Simulation summary

amorphous oxide of In and Zn in the atomic ratio 1:5, Zn atom (bonded to 4 O; 1.92 Å from the defect) at an O vacancy (charge +2; the missing O was bonded to 4 Zn; nearest metals Zn at 1.9 Å, Zn at 2.2 Å, Zn at 2.5 Å, Zn at 2.5 Å and Zn at 3.3 Å) / DFT (r2SCAN) (remark: not checked against measurements; a learned potential made the glass; without the cell's charged background, about 0.2 eV higher per unit of positive charge; with the core hole its sign may differ) / initial-state Zn 1s binding-energy shift (relative to its element's mean in the defect-free film) 0.72 eV / initial-state Zn 1s binding-energy shift (relative to the same atom without the defect) 0.58 eV
amorphous oxide of In and Zn in the atomic ratio 2:1, Zn atom (bonded to 4 O; 3.58 Å from the defect) at an O vacancy holding one H (charge +1; as H on metal; the missing O was bonded to 1 In and 2 Zn; nearest metals Zn at 1.9 Å, In at 1.9 Å, Zn at 2.4 Å, In at 3.4 Å and In at 3.5 Å) / DFT (r2SCAN) (remark: not checked against measurements; a learned potential made the glass; without the cell's charged background, about 0.2 eV higher per unit of positive charge; with the core hole its sign may differ) / initial-state Zn 1s binding-energy shift (relative to its element's mean in the defect-free film) -0.22 eV / initial-state Zn 1s binding-energy shift (relative to the same atom without the defect) 0.04 eV
In-Ga-Zn oxide (amorphous, 1:2:1 metal atomic ratio), Zn atom (bonded to 5 O; to 6 O without the defect; 2.65 Å from the defect) at an O vacancy (charge +2; the missing O was bonded to 2 Ga and 1 Zn; nearest metals Ga at 2.5 Å, Zn at 2.7 Å, Ga at 2.7 Å, Ga at 2.9 Å and Ga at 3.1 Å) / DFT (r2SCAN) (remark: not checked against measurements; a learned potential made the glass; without the cell's charged background, about 0.2 eV higher per unit of positive charge; with the core hole its sign may differ) / initial-state Zn 1s binding-energy shift (relative to its element's mean in the defect-free film) 0.33 eV / initial-state Zn 1s binding-energy shift (relative to the same atom without the defect) 0.31 eV
amorphous oxide of In and Zn in the atomic ratio 1:3, Zn atom (bonded to 4 O; 2.32 Å from the defect) at interstitial H (charge +1; as a hydroxyl; nearest metals Zn at 2.3 Å, Zn at 2.4 Å, In at 2.7 Å, Zn at 2.9 Å and Zn at 3.2 Å) / DFT (r2SCAN) (remark: not checked against measurements; a learned potential made the glass; includes a lasting rearrangement of the glass; without the cell's charged background, about 0.2 eV higher per unit of positive charge; with the core hole its sign may differ) / initial-state Zn 1s binding-energy shift (relative to its element's mean in the defect-free film) 0.19 eV / initial-state Zn 1s binding-energy shift (relative to the same atom without the defect) 0.03 eV